the gas-phase addition MoO2Cl2 + H2S → MoO(OH)(SH)Cl2 was studied in transition-state theory with Eckart tunneling on ωB97M-V//ωB97X-D3(BJ) (remark: not checked against measurements; may be far slower at low pressure), where its decadic logarithm of the fraction of reactive collisions in the infinite-pressure limit at 100 °C equals -17.2, its decadic logarithm of the fraction of reactive collisions in the infinite-pressure limit at 200 °C equals -14.6, its decadic logarithm of the fraction of reactive collisions in the infinite-pressure limit at 300 °C equals -12.9 and its decadic logarithm of the fraction of reactive collisions in the infinite-pressure limit at 400 °C equals -11.6.
Within HSE, Tc on Si's site in alpha-quartz SiO2 (P3221) (charge -1, spin 2, about C2 symmetry, nucleus: Si with 4 O at 1.58 to 1.63 Å, 3.19 Å from the atom with the most spin, mean of 2 alike) (remark: the isotropic part lacks core polarization) is found to have a ²⁹Si isotropic hyperfine coupling constant of -5.81 MHz and an anisotropic HF interaction constant b for ²⁹Si (defined by A∥ = a + 2b) of -0.68 MHz.
A recoiling Si atom in Si3N4 (β-Si3N4 structure, bonded to 4 N, 182-atom cell at 0 K, kicked about 3° off [0001], 31° from pointing at a bonded neighbour, on a line that passes 0.1 Å from the Si atom 2.9 Å ahead) was studied in r2SCAN molecular dynamics, where its peak kinetic energy of any non-PKA atom (42.8 eV recoil) equals 9.4 eV, its peak kinetic energy of any non-PKA atom (51.4 eV recoil) equals 10.9 eV, its peak kinetic energy of any non-PKA atom (61.6 eV recoil) equals 13.7 eV, its peak kinetic energy of any non-PKA atom (74 eV recoil) equals 18.2 eV, its peak kinetic energy of any non-PKA atom (88.7 eV recoil) equals 24.8 eV and its peak kinetic energy of any non-PKA atom (97.2 eV recoil) equals 28.4 eV.
a Si dangling bond (backed by three O) near the interface of SiO2 on Si0.5Ge0.5(001) strained to Si (3.6 Å into the amorphous SiO2 from interface 2, total charge 0, reaction: Si-H + H2O → Si-OH + H2) was studied in HSE (remark: one path at one site in one model; an end point may not be fully relaxed; the products have a lower arrangement; not checked against measurements), where its energy of the transition state relative to the final state equals 1.93 eV and its ΔE_rxn equals -0.38 eV.